compound	space group	system	method	remark	result
SiCl₂/Ge(100)-p(2×2), clean surface with buckled dimers	-	molecular adsorption, coverage 0.78 nm⁻²	HSE06-D3//r2SCAN+rVV10	the same calculation in r2SCAN+rVV10 missed its lab check	energy of adsorption, negative when adsorption is favorable -2.30 eV
bare W(110)	-	ordered monolayer of the amine C10H6F17N (R-NH2 → RNH2*, R = 1H,1H,2H,2H-perfluorodecyl), 2.83 molecules per nm², 1 per cell	rev-vdW-DF2	this kind of calculation missed its lab check; such tilts were far too large	tail tilt angle θ from the surface normal 48 deg
Ga-Zn-O in the amorphous phase (Ga:Zn at. ratio 5:1)	-	H atom (of a hydroxyl; nearest O at 0.969 and 2.30 Å; its O has Zn at 1.95 Å (which has 5 O), Ga at 1.96 Å (5 O)) at interstitial H (charge -1; as a hydroxyl; nearest metals Zn at 2.4 Å, Ga at 2.4 Å, Ga at 2.9 Å, Ga at 3.1 Å and Ga at 3.6 Å)	LAK on r2SCAN geometries	such values missed their lab check, which had only other elements; a learned potential made the glass; metals trap two of the electrons, and in HSE06 such forms are almost never as stable as charge +1; includes a lasting rearrangement of the glass	C_Q(²H) 0.286 MHz; EFG asymmetry parameter η 0.09
gas-phase reaction HfBr → Hf + Br	-	-	a collision-limit estimate on PBE0-D3(BJ)	not checked against measurements; spin-orbit coupling is treated only roughly	upper bound on log10(k∞/s⁻¹) at 200 °C -29.0; upper bound on log10(k∞/s⁻¹) at 300 °C -21.4; upper bound on log10(k∞/s⁻¹) at 400 °C -16.1
CO adsorbed on Pt(111)	-	-	rev-vdW-DF2	this method missed its lab check on binding energies	adsorption Gibbs free energy ΔG_ads(T, p) at T = 200 °C and p = 10 Pa, harmonic approximation -0.74 eV; adsorption Gibbs free energy ΔG_ads(T, p) at T = 300 °C and p = 10 Pa, harmonic approximation -0.50 eV; adsorption Gibbs free energy ΔG_ads(T, p) at T = 400 °C and p = 10 Pa, harmonic approximation -0.26 eV
clean (111) surface of copper	-	reaction C2F3O2* → CF3* + CO2 at a full inhibitor layer of CF3COOH (bound by CF3COOH → C2O2F3* + ½ H2; 6.1 per nm²), 1.48 nm² supercell	optB88-vdW//r2SCAN+rVV10	r2SCAN+rVV10 missed its lab check on layers' densities and losses; other bonds change too	ΔE‡ 2.71 eV; overall reaction energy to the desorbed, non-interacting products 1.00 eV
AlAs	-	boron replacing arsenic, q = -2	DFT (PBEsol)	-	interatomic separation r(B-Al) for the 4 Al atoms closest to B 2.08 Å; B–Al bond-stretching stiffness for each of the 4 Al atoms closest to B 8.0 eV/Å²
amorphous HfO₂ with 6.7 OH per 100 Å² of surface	-	reaction O-H* + WF6 → O-WF5* + HF, 1.19 nm² supercell	r2SCAN+rVV10	one patch of a glass that a learned potential made	H–F separation at the saddle point for the bond that forms 1.05 Å; W–O separation at the saddle point for the bond that forms 1.79 Å; O–H separation at the saddle point for the bond that breaks 1.35 Å; W–F separation at the saddle point for the bond that breaks 2.50 Å; lower bound on the imaginary frequency of the transition state 119 cm⁻¹; zero-point vibrational energy (ZPVE) correction to the transition-state energy vs separated reactants 0.00 eV
alpha-quartz SiO₂	-	fluorine interstitial defect complexed with a fluorine interstitial defect, charge -1, spin 1/2, about C1 symmetry, nucleus: F with 1 Si at 1.66 Å, part of the defect, 3.49 Å from the atom with the most spin	PBEsol on HSE06 geometries	this charge is never the stable one; HSE06, which gave the structure, may spread the hole too far; in a test radical the isotropic part was over 25% off the all-electron value	isotropic part of the fluorine-19 hyperfine coupling -0.39 MHz; ¹⁹F axial hyperfine parameter (A∥ − a_iso)/2 42.7 MHz
4H-SiC	No. 186	platinum interstitial defect, total magnetization (μB): 0 for q = +2, 1 for q = +1	HSE06 hybrid DFT	such energies were too low in their lab check	vertical emission energy for radiative electron capture at charge state +2 1.98 eV; E_opt (vertical), electron photoionization to the conduction band from charge +1 3.14 eV; Franck-Condon photoionization energy for hole release from charge +2 1.16 eV
SiF3I adsorbed on Si-terminated NiSi2(111)	-	-	rev-vdW-DF2	this method missed its lab check on binding energies	adsorption Gibbs free energy ΔG_ads(T, p) at T = 200 °C and p = 10 Pa, harmonic approximation 0.89 eV; adsorption Gibbs free energy ΔG_ads(T, p) at T = 300 °C and p = 10 Pa, harmonic approximation 1.13 eV; adsorption Gibbs free energy ΔG_ads(T, p) at T = 400 °C and p = 10 Pa, harmonic approximation 1.37 eV
substitutional Sc on the Mo site in freestanding 2H-MoS₂ monolayer	-	-	rev-vdW-DF2	a further charge may be stable	q at EF = E_VBM + Eg/2 -1 e
the reaction Ti(NH2)F4* → Ti(NH)F4* + H* on N/Ti-terminated TiN(100)	-	-	r2SCAN+rVV10//rev-vdW-DF2	this method puts whole depositions too far uphill	reaction energy with each species adsorbed separately 0.69 eV
isolated neutral Ge–Zr atom pair	-	lowest-lying state found, central collision (b = 0), energy in the centre-of-mass frame	scalar-relativistic Hartree-Fock	not checked against measurements	closest-approach distance at 1000 eV 0.616 Å; closest-approach distance at 3000 eV 0.4358 Å
Mn solute atom at the [001] symmetric tilt Σ5 (310) grain boundary in face-centred cubic Ir	-	solute coverage of one atom per 0.94 nm²	r2SCAN meta-GGA	only its sign was checked against measurements	Rice-Wang ΔW_sep per solute, most favorable free-surface site on either side of the fracture (< 0 embrittling) -0.64 eV; areal change in separation energy caused by the solute, for the most favorable site on either fracture surface -0.11 J m⁻²
amorphous In-Ga oxide (In:Ga = 2:1)	-	Ga atom (bonded to 4 O at 1.83 to 1.88 Å), defect-free, quenched sample 1	r2SCAN meta-GGA	such values missed their lab check; a learned potential made the glass; the sign means little, as η is near 1	quadrupole interaction constant C_Q of the ⁷¹Ga nucleus -8.9 MHz; EFG asymmetry parameter η 0.90
single C-for-Si substitution 2.6 Å under the mixed Si–Ti termination of Ti₅Si₃(0001)	-	-	RPBE on rescaled rev-vdW-DF2 geometries	the same calculation in rev-vdW-DF2 missed its lab check on pure metals	ΔE_sub for C replacing Si, with μ(C) = E(CH₄, gas) − 2 E(H₂, gas) and μ(Si) = E(solid Si) per atom 3.32 eV; solute segregation energy (zero at the corresponding site 5.1 Å deep, negative where this site is more stable) -0.11 eV
In-Ga-O in the amorphous phase (In:Ga at. ratio 1:5)	-	O atom (bonded to 1 In and 2 Ga; 2.71 Å from the defect) at interstitial H (charge +1; as a hydroxyl; nearest metals Ga at 2.3 Å, Ga at 2.4 Å, Ga at 2.5 Å, Ga at 2.8 Å and Ga at 3.4 Å)	HSE06 on r2SCAN geometries	such values missed their lab check; a learned potential made the glass; includes a lasting rearrangement of the glass	¹⁷O quadrupole coupling C_Q (eQV_zz/h) 4.82 MHz
cubic BN	No. 216	[110] tensile deformation with full transverse and shear relaxation	HSE06 on r2SCAN geometries	the same calculation in r2SCAN missed its lab check; in r2SCAN an instability sets in before the peak	ideal strength in tension, estimated at the strain where the r2SCAN stress peaks 94.5 GPa
the gas-phase dissociative electron attachment e⁻ + Rh(SiH3)(CO)2 → Rh(CO)2⁻ + SiH3	-	-	ωB97M-V//ωB97X-D3(BJ)	not checked against measurements	0 K thermochemical threshold energy 1.10 eV
gaseous ReBr	-	name: rhenium monobromide	binary-encounter-Bethe (BEB) theory on Hartree-Fock orbitals with an ωB97M-V threshold	not checked against measurements; Hartree-Fock's electronic state may differ from DFT's; a ground state's spin is unsure	electron-impact total ionization cross section (TICS) at 50 eV 9.52 Å²; electron-impact total ionization cross section (TICS) at 70 eV 9.57 Å²; electron-impact total ionization cross section (TICS) at 100 eV 8.98 Å²; electron-impact total ionization cross section (TICS) at 200 eV 6.84 Å²; electron-impact total ionization cross section (TICS) at 500 eV 3.92 Å²; electron-impact total ionization cross section (TICS) at 1000 eV 2.35 Å²
an antiparallel bilayer of PtS2 in AbC AcB stacking	-	at +4% biaxial strain, sites lettered from the bottom, anions in capitals	optB86b-vdW	not checked against measurements	calculated bandgap 0.9 eV
Al(dmap) adsorbed on Ni(111)	-	dmap: 1-dimethylamino-2-propoxide	rev-vdW-DF2	this method missed its lab check	formation energy relative to Al(s), CH₄(g), H₂O(g), NH₃(g) and H₂(g) 1.29 eV
gaseous Ir(OMe)	-	name: methoxoiridium	ωB97X-D3(BJ)	-	q_Hirshfeld(Ir) 0.12 e; net Hirshfeld charge on the methoxide ligand -0.12 e; spin population (Hirshfeld) of the iridium atom 1.81; Hirshfeld spin density on the methoxy group 0.19